Calculated properties

near-interfacial arsenic vacancy in the Al2O3/In0.5Ga0.5As(110) system (5.0 Å deep in In0.5Ga0.5As, measured from interface 1 (upper (110) face of In0.5Ga0.5As against Al2O3), 2 Ga + 2 In neighbours) was studied in HSE06 (remark: one site in one model; one charge is only metastable; includes a wider rearrangement of the stack; this method missed its lab check; includes rebonding), where its ε_vert(+1→0) − E_VBM(In0.5Ga0.5As) equals 1.15 eV, its relaxation energy after the vertical transition from charge +1 to 0 equals 0.42 eV, its ε_vert(0→+1) − E_VBM(In0.5Ga0.5As) equals 0.26 eV, its relaxation energy after the vertical transition from charge 0 to +1 equals 0.47 eV and its ΔQ (+1/0) equals 50.1 amu^½ Å.